First-principles data

tetragonal La2Pd3PtZn4 (No. 115)
functional: r2SCAN
perceptual lightness L*: 79
CIELAB red-green coordinate a*: -3
CIE 1976 b* coordinate: 7
chroma (C*ab): 7

tetragonal La2Ni4InSn3 (No. 115)
functional: r2SCAN
perceptual lightness L*: 72
CIELAB red-green coordinate a*: 3
CIE 1976 b* coordinate: 5
chroma (C*ab): 5

orthorhombic FeNi3 (No. 47)
functional: r2SCAN
perceptual lightness L*: 84
CIELAB red-green coordinate a*: 1
CIE 1976 b* coordinate: -1
chroma (C*ab): 1

NbW3Be8 (P3m1)
functional: r2SCAN
perceptual lightness L*: 80
CIELAB red-green coordinate a*: 1
CIE 1976 b* coordinate: 2
chroma (C*ab): 2

orthorhombic CaLaPtAu (No. 38)
functional: r2SCAN
perceptual lightness L*: 67
CIELAB red-green coordinate a*: -3
CIE 1976 b* coordinate: -7
chroma (C*ab): 7

tetragonal CaZr4Rh5 (No. 123)
functional: r2SCAN
perceptual lightness L*: 70
CIELAB red-green coordinate a*: 8
CIE 1976 b* coordinate: 3
chroma (C*ab): 8

LaHfN2 (R-3m)
functional: r2SCAN
perceptual lightness L*: 48
CIELAB red-green coordinate a*: 24
CIE 1976 b* coordinate: 3
chroma (C*ab): 24

CrMn3 (P-4m2)
functional: r2SCAN
perceptual lightness L*: 75
CIELAB red-green coordinate a*: 0.00
CIE 1976 b* coordinate: -1
chroma (C*ab): 1